BEEF-vdW run on ZrTiTaGe2 [Cmmm] finished: D(E) averaged from about 0.4 eV below to about 0.4 eV above E_F = 0.530 states/eV per atom, mixing energy relative to Ti₂TaGe₂ and Zr₂TaGe₂ in the P4/mbm structure = 21.48 meV atom⁻¹
GGA-PBEsol run on V5Pt4Ni [P4/mmm], (101) surface, 10.5 Å film finished: workfunction = 4.54 eV
HSE run on La3Au2Si4 [C2/m], (010) surface, 8.5 Å film (remark: doubtful: it includes the strain energy of another functional's geometry) finished: surface energy = 1.20 J/m2
OFR2 run on C1 Hf3 N6 Zr4 [P1, No. 1], neutral Hf vacancy (V_Hf) (site 1 of 3), 28-atom cell, from the pure elements (remark: doubtful: it includes the strain energy of another functional's geometry) finished: energy of formation = 2.70 eV
DFT-LDA run on β-NaFeO2-type MgSiN₂, substitutional Ca impurity at the Mg site (Ca_Mg), 1 in 8 (remark: doubtful: it includes the strain energy of another functional's geometry) finished: substitution energy E_sub = 0.20 eV
HISS+SOC run on (100)-oriented Ba4 Bi1 O1 P1 surface [I4mm, No. 107], 10.2 Å film finished: theoretical band gap = 0.49 eV
r²SCAN run on SnSi2N4 [Cc], neutral Sn vacancy, 28-atom cell, from the pure elements (remark: doubtful) finished: energy of formation = 6.80 eV
HSE run on ordered AgInS₀.₅Te₀.₅Se [C2, No. 5] finished: Voigt–Reuss–Hill shear modulus = 15.61 GPa, E_VRH = 42.12 GPa, mixing energy relative to Ag₂In₂STe₃ and Ag₂In₂SSe₃ in the C2 structure = 3.736 meV atom⁻¹, Poisson's ratio from the Hill-averaged bulk and shear moduli = 0.349, aggregate compressional wave velocity V_P = 3.498 km s⁻¹, speed of sound (shear waves, polycrystal) = 1.682 km s⁻¹